{"compound": "Sr₃AgIn", "system": "thin film exposing the (001) face, t_film ≈ 11 Å, surface ∥ parent {110}_tet", "method": "HISS", "work function [eV]": 2.97}
{"compound": "Ba₂BiI", "space_group": "#166", "method": "r2SCAN", "hole mass (harmonic mean over directions) [m_e]": 0.624}
{"compound": "Ni₂Cu₃Al₃", "space_group": "#189", "system": "(101̄0)-oriented surface, 16.8 Å thick", "method": "HSEsol", "density of states within about 0.2 eV of the Fermi level [states/eV per atom]": 0.278}
{"compound": "Hf₉Zr₁₃Ta₂N₂₄", "space_group": "#143", "system": "pair in the far arrangement", "method": "SevenNet-0 (machine-learned potential)", "interaction energy of the pair (negative for attraction) [eV]": -0.045}